Calculated properties

Calculations on a nearest-neighbor Sc_Si–As_Si pair in 4H-carborundum (4H polytype, charge state 0, first Si site: 4 C neighbours at 1.89–1.90 Å, second Si site: 4 C neighbours at 1.88–1.89 Å) with r2SCAN (remark: such values missed their lab check) yield an initial-state shift in C 1s core-electron binding energy (ΔCEBE) from its perfect-crystal value, for a single atom 1.2 Å from the defect center of -0.01 eV, a mean initial-state C 1s binding energy shift of 2 atoms at 2.5 Å from the defect centre, relative to the pristine crystal of 0.88 eV, a mean initial-state C 1s binding energy shift of 2 atoms at 2.6 Å from the defect centre, relative to the pristine crystal of -1.01 eV, a mean initial-state Si 2p binding energy shift of 2 atoms at 2.7 Å from the defect centre, relative to the pristine crystal of 0.00 eV, an initial-state shift in C 1s core-electron binding energy (ΔCEBE) from its perfect-crystal value, for a single atom 3.4 Å from the defect center of 0.80 eV and an initial-state shift in C 1s core-electron binding energy (ΔCEBE) from its perfect-crystal value, for a single atom 3.5 Å from the defect center of -1.08 eV.